Calculations on a neutral vacancy on the Ag sublattice (5-fold site) in Ag3As2O8 (space group P-1) (26-atom host supercell, chemical potentials taken from the elemental phases) with r2SCAN+SOC (remark: doubtful: it includes the strain energy of another functional's geometry) yield a formation energy of 1.88 eV.